DFT results

1. PdAsO4 (I41md, No. 109), (110) surface plane, 6.9 Å thick film: DFT-LDA (remark: doubtful: it includes the strain energy of another functional's geometry) surface energy 0.83 J/m²
2. TaNb6Co6 (R-3m), (10-11) surface, 4.2 Å film: MS-PBEl (remark: doubtful: it includes the strain energy of another functional's geometry) surface energy 2.87 J/m²
3. Ca2GaSi (Amm2), (010) surface, 8.8 Å film: vdW-DF-cx (remark: doubtful: it includes the strain energy of another functional's geometry) surface energy 1.18 J/m²
4. Mg4SnSb (P4/mmm, No. 123), (101) surface plane, 3.9 Å thick film: PET-OMat-S (machine-learned potential) surface energy 0.41 J/m²
5. TaRhNiZn (I-4m2, No. 119), (100) surface plane, 5.8 Å thick film: r2SCAN meta-GGA surface energy 2.46 J/m²
6. Ba2PdCuP2 (P-6m2), (11-20) surface, 6.2 Å film: HSE06 hybrid DFT (remark: doubtful: it includes the strain energy of another functional's geometry) surface energy 0.77 J/m²
7. Ca4Se3 (R-3m, No. 166), (10-11) surface plane, 7.1 Å thick film: DFT (PBEsol) surface energy 0.94 J/m²
8. Pb5SnTe6 (C2/m, No. 12), (010) surface plane, 13.6 Å thick film: BEEF-vdW (remark: doubtful: it includes the strain energy of another functional's geometry) surface energy 0.29 J/m²
9. VW2Si6 (C222, No. 21), (001) surface plane, 12.9 Å thick film: DFT (PBEsol) surface energy 2.39 J/m²
10. ZrIr2Si (Cmcm, No. 63), (001) surface plane, 3.4 Å thick film: vdW-DF (remark: doubtful: it includes the strain energy of another functional's geometry) surface energy 2.99 J/m²
11. Zr2Al3 (Fdd2, No. 43), (100) surface plane, 9.6 Å thick film: HSE06 hybrid DFT (remark: doubtful: it includes the strain energy of another functional's geometry) surface energy 1.90 J/m²
12. stishovite (silica), (101) surface plane, 9.0 Å thick film: BKS (force field) surface energy 3.67 J/m² [experiment: SiO2 (phase not stated): mean surface energy 0.307 J/m² (silica)]
13. In2AlN3 (P-3m1, No. 164), (10-10) surface plane, 13.6 Å thick film: r2SCAN meta-GGA surface energy 2.20 J/m²
14. Rb3CoH6 (Fm-3m, No. 225), (110) surface plane, 6.0 Å thick film: DFT (PBEsol) surface energy 0.31 J/m²
15. BaGa5 (P6/mmm, No. 191), (10-10) surface plane, 7.9 Å thick film: r2SCAN+SOC (remark: doubtful: it includes the strain energy of another functional's geometry) surface energy 0.54 J/m²
16. rock-salt SrS (Fm-3m), (110) surface, 6.3 Å film: DFT (PBEsol) surface energy 0.96 J/m²
17. Ba2Pt (R-3m, No. 166), (11-20) surface plane, 6.8 Å thick film: r2SCAN+SOC surface energy 0.53 J/m²
18. Zr3Co2Cu (P4/mmm, No. 123), (110) surface plane, 4.5 Å thick film: r2SCAN meta-GGA surface energy 1.52 J/m²
19. Ta5W4Al (P4/mmm, No. 123), (101) surface plane, 9.6 Å thick film: HSE06 hybrid DFT (remark: doubtful: it includes the strain energy of another functional's geometry) surface energy 3.46 J/m²
20. Ta4W5 (I4/mmm, No. 139), (101) surface plane, 9.1 Å thick film: EAM (force field) surface energy 2.69 J/m²
21. Y5NiSe4 (I4/m), (100) surface, 8.9 Å film: DFT (PBEsol) surface energy 1.08 J/m²
22. Rh2Pd13 (P-1, No. 2), (010) surface plane, 11.6 Å thick film: SevenNet-l3i5 (machine-learned potential) surface energy 1.21 J/m²
23. LaIr4B4 (P42/n, No. 86), (001) surface plane, 7.9 Å thick film: r2SCAN+SOC (remark: doubtful: it includes the strain energy of another functional's geometry) surface energy 2.09 J/m²
24. Ag7Cu (Cmmm, No. 65), (100) surface plane, 11.7 Å thick film: optPBE-vdW (remark: doubtful: it includes the strain energy of another functional's geometry) surface energy 1.05 J/m²
25. Y3Ru2Ni (P4/mmm), (101) surface, 9.6 Å film: r2SCAN+rVV10 surface energy 2.09 J/m²
26. WRuNi2 (I4/mmm, No. 139), (100) surface plane, 3.6 Å thick film: WC (remark: doubtful: it includes the strain energy of another functional's geometry) surface energy 3.07 J/m²
27. PtNi2Cu5 (I4/mmm, No. 139), (100) surface plane, 7.2 Å thick film: HSE06 hybrid DFT (remark: doubtful: it includes the strain energy of another functional's geometry) surface energy 1.69 J/m²
28. Heusler UNi2In, (110) surface plane, 6.8 Å thick film: SevenNet-0 (machine-learned potential) surface energy 1.16 J/m²
29. CaMg5As4 (P-3m1), (11-20) surface, 4.3 Å film: HISS (remark: doubtful: it includes the strain energy of another functional's geometry) surface energy 0.77 J/m²
30. PdNi4S8 (F-43m, No. 216), (001) surface plane, 9.4 Å thick film: DFT (PBEsol) surface energy 0.42 J/m²
31. CaYO2Cl (C2/m), (010) surface, 7.9 Å film: TM (remark: doubtful: it includes the strain energy of another functional's geometry) surface energy 0.89 J/m²
32. LaZn3Si (I4mm, No. 107), (100) surface plane, 8.3 Å thick film: DFT (PBEsol) surface energy 1.34 J/m²